## BiS4Sb3Te2 (Cm), uniaxial [010] strain of +2%
rVV10 results
remark: without LO-TO splitting
ω_max(Γ): 234 cm⁻¹

## AgIn2NaS4 (I-4)
hybrid DFT (HSE06) results
mean atomic volume: 25.8 Å³/atom

## BiInO7Y2 (Ama2)
SevenNet-0 (machine-learned potential) results
bulk elastic modulus: 143 GPa

## Mo2SSe2Te5W2 (Pm)
PBEsol+DMFT results
largest persistent d-electron local moment in the paramagnet: 0.067 Bohr magnetons
max. d-shell μ_inst: 1.780 Bohr magnetons